Calculated properties

The reaction N-H* + Ru(EtCp)2 → N-Ru(EtCp)* + EtCpH (Ru(EtCp)2 = bis(ethylcyclopentadienyl)ruthenium) at a full inhibitor layer of pivalic acid (bound by tBuCOOH + NH2* → C5H9O2* + NH3; 3.4 per nm²), less one molecule per cell, on amorphous Si3N4, surface groups: 4.3 NH2/nm² + 4.3 NH/nm² (1.16 nm² periodic slab, gas held at 10 Pa) was studied in transition-state theory on HSE06-D3(BJ)//r²SCAN+rVV10 (remark: not checked against measurements; a higher saddle may lie on the way; its edge-sharing tetrahedra may be unusually reactive; one patch of a glass that a learned potential made; the slab has a lower form; with estimated vibrations), where its Arrhenius activation energy of the reaction from the adsorbed state (250 °C) equals 4.29 eV, its log10 of the rate constant of the reaction from the adsorbed state in s⁻¹ (250 °C) equals -28.4, its log10 of the reverse rate constant in s⁻¹ (250 °C) equals 7.9 and its log10 of the reaction probability per collision (250 °C) equals -39.5.

The reaction WF5* + H2 → WHF4* + HF on methyl-modified amorphous SiO2 (SiOCH surrogate, 2.8 Si-CH3 and 1.4 OH groups/nm²) with O-H* converted to O-WF5* by WF6 through HF elimination (1.45 nm² periodic slab, gas held at 10 Pa) was studied in transition-state theory on rev-vdW-DF2//r²SCAN+rVV10 (remark: not checked against measurements; one patch of a glass that a learned potential made; the slab may have a lower form), where its Arrhenius activation energy of the reaction from the adsorbed state (250 °C) equals 1.78 eV, its log10 of the rate constant of the reaction from the adsorbed state in s⁻¹ (250 °C) equals -7.7, its log10 of the reverse rate constant in s⁻¹ (250 °C) equals 10.2 and its log10 of the reaction probability per collision (250 °C) equals -20.0.

Within transition-state theory on r²SCAN+rVV10, the reaction [C6H5N]H* + HfCp2Me2 → [C6H5N]Hf(C5H5)2Me* + CH4 (HfCp2Me2 = bis(cyclopentadienyl)dimethylhafnium) at a full inhibitor layer of aniline (bound by aniline + OH* → C6H6N* + H2O; 4.2 per nm²), less one molecule per cell, on a-HfO2 slab with 6.7 surface OH per nm² (1.19 nm² periodic slab, gas held at 10 Pa) (remark: not checked against measurements; one patch of a glass that a learned potential made; with estimated vibrations) is found to have a Arrhenius activation energy of the reaction from the adsorbed state (250 °C) of 1.71 eV, a log10 of the prefactor of the reaction from the adsorbed state in s⁻¹ (250 °C) of 10.9, a log10 of the rate constant of the reaction from the adsorbed state in s⁻¹ (250 °C) of -5.6, a log10 of the reverse rate constant in s⁻¹ (250 °C) of 1.0 and a log10 of the reaction probability per collision (250 °C) of -16.8.

Within transition-state theory on rev-vdW-DF2//r²SCAN+rVV10, the reaction O-H* + MoCl5 → O-MoCl4* + HCl at a full inhibitor layer of CF3COOH (bound by CF3COOH + OH* → C2O2F3* + H2O; 3.6 per nm²) on amorphous Al2O3 with 7.2 OH per nm² (1.11 nm² cell, gas at 10 Pa) (remark: not checked against measurements; one patch of a glass that a learned potential made; the slab has a lower form; with estimated vibrations) is found to have a Arrhenius activation energy of the reaction from the adsorbed state (400 °C) of 2.09 eV, a log10 of the rate constant of the reaction from the adsorbed state in s⁻¹ (400 °C) of -2.5, a log10 of the reverse rate constant in s⁻¹ (400 °C) of 6.2 and a log10 of the reaction probability per collision (400 °C) of -18.4.

The reaction Hhfac → C5HF6O2* + H* (by C-H scission; Hhfac = hexafluoroacetylacetone (enol)) on bare Ru(0001) slab (1.01 nm² periodic slab, gas held at 10 Pa) was studied in transition-state theory on r²SCAN+rVV10 (remark: this method missed its lab check on sticking probabilities), where its Arrhenius activation energy of the reaction from the adsorbed state (250 °C) equals 0.66 eV, its log10 of the prefactor of the reaction from the adsorbed state in s⁻¹ (250 °C) equals 13.9, its log10 of the rate constant of the reaction from the adsorbed state in s⁻¹ (250 °C) equals 7.5, its log10 of the reverse rate constant in s⁻¹ (250 °C) equals 6.6 and its log10 of the reaction probability per collision (250 °C) equals 0.0.

Within transition-state theory on rev-vdW-DF2//r²SCAN+rVV10, the reaction InMe3 → C3H8In* + H* (by C-H scission, on the surface's metal atoms; InMe3 = trimethylindium) on clean TiN(100) (1.16 nm² periodic slab, gas held at 10 Pa) (remark: this method missed its lab check on sticking probabilities; with estimated vibrations) is found to have a Arrhenius activation energy of the reaction from the adsorbed state (250 °C) of 1.67 eV, a log10 of the rate constant of the reaction from the adsorbed state in s⁻¹ (250 °C) of -3.7, a log10 of the reverse rate constant in s⁻¹ (250 °C) of 6.5 and a log10 of the reaction probability per collision (250 °C) of -11.8.

Within transition-state theory on r²SCAN+rVV10, the reaction CoCp(CO)2 → Co(C5H5)(CO)* + CO (CoCp(CO)2 = dicarbonyl(cyclopentadienyl)cobalt) on Cu2O(100) with 5.6 bridging OH per nm² (a model of copper's native oxide) (1.43 nm² cell, gas at 10 Pa) (remark: this method missed its lab check on sticking probabilities; a structure isn't fully relaxed) is found to have a Arrhenius activation energy of the reaction from the adsorbed state (250 °C) of 0.98 eV, a log10 of the prefactor of the reaction from the adsorbed state in s⁻¹ (250 °C) of 12.0, a log10 of the rate constant of the reaction from the adsorbed state in s⁻¹ (250 °C) of 2.6, a log10 of the reverse rate constant in s⁻¹ (250 °C) of 11.7 and a log10 of the reaction probability per collision (250 °C) of -10.5.

The reaction Hf(OtBu)4 → C16H35HfO4* + H* (by C-H scission; Hf(OtBu)4 = tetrakis(tert-butoxo)hafnium) at a full inhibitor layer of butanethiol (bound by BuSH → C4H9S* + ½ H2; 6.1 per nm²), less one molecule per cell, on bare Cu(111) slab (1.48 nm² periodic slab, gas held at 10 Pa) was studied in transition-state theory on optB88-vdW//r²SCAN+rVV10 (remark: not checked against measurements; a surface atom is drawn up, over an unknown barrier; an unconfirmed saddle; with estimated vibrations), where its Arrhenius activation energy of the reaction from the adsorbed state (250 °C) equals 2.21 eV, its log10 of the rate constant of the reaction from the adsorbed state in s⁻¹ (250 °C) equals -9.7, its log10 of the reverse rate constant in s⁻¹ (250 °C) equals 6.9 and its log10 of the reaction probability per collision (250 °C) equals -19.8.

Within transition-state theory on r²SCAN+rVV10, the reaction MoO2Cl2 → MoO2Cl2* (between the inhibitors) at a full inhibitor layer of ethanethiol (bound by EtSH → C2H5S* + ½ H2; 5.9 per nm²) on bare Mo(110) slab (1.54 nm² periodic slab, gas held at 10 Pa) (remark: not checked against measurements; from a constrained structure, not a true saddle; the adsorbed precursor is ionized, so this holds only at about one per cell; the inhibitors move aside, over an unknown barrier; the top may be a constrained point on the way into the layer; with estimated vibrations) is found to have a Arrhenius activation energy of the reaction from the adsorbed state (400 °C) of 0.83 eV, a log10 of the prefactor of the reaction from the adsorbed state in s⁻¹ (400 °C) of 12.2 and a log10 of the rate constant of the reaction from the adsorbed state in s⁻¹ (400 °C) of 5.9.

The reaction Mo(NMe2)4 → Mo(NMe2)3* + NMe2* (Mo(NMe2)4 = tetrakis(dimethylamido)molybdenum) at a full inhibitor layer of aniline (bound by aniline → C6H6N* + ½ H2; 2.0 per nm²), less one molecule per cell, on bare W(110) (1.48 nm² cell, gas at 10 Pa) was studied in transition-state theory on optB88-vdW//r²SCAN+rVV10 (remark: not checked against measurements; with estimated vibrations), where its Arrhenius activation energy of the reaction from the adsorbed state (250 °C) equals 0.10 eV, its log10 of the rate constant of the reaction from the adsorbed state in s⁻¹ (250 °C) equals 12.1, its log10 of the reverse rate constant in s⁻¹ (250 °C) equals 5.6 and its log10 of the reaction probability per collision (250 °C) equals 0.0.

The reaction MoO2Cl* + H2 → MoHO2* + HCl on amorphous Ta2O5 with 4.7 OH per square nanometre, following O-H* + MoO2Cl2 → O-MoO2Cl* + HCl (1.27 nm² periodic slab, gas held at 10 Pa) was studied in transition-state theory on HSE06-D3(BJ)//r²SCAN+rVV10 (remark: not checked against measurements; one patch of a glass that a learned potential made; the precursor's own reaction is doubtful; the reference surface relaxed to a lower form; the slab has a lower form), where its Arrhenius activation energy of the reaction from the adsorbed state (250 °C) equals 1.37 eV, its log10 of the rate constant of the reaction from the adsorbed state in s⁻¹ (250 °C) equals -3.1, its log10 of the reverse rate constant in s⁻¹ (250 °C) equals 8.7, its Arrhenius activation energy of desorption of the gaseous product (250 °C) equals 0.35 eV, its log10 of the rate constant of desorption of the gaseous product in s⁻¹ (250 °C) equals 11.7 and its log10 of the reaction probability per collision (250 °C) equals -15.9.